First-principles data

crystal	case	method	remark	magnetization M [μB per atom]
Hf2Au3Cu	slab model of the (110) surface, ~7 Å thick, outermost Au replaced by Hg	DFT (r2SCAN)	doubtful: the run may have ended in a false, metastable or unconverged electronic or spin state	0.16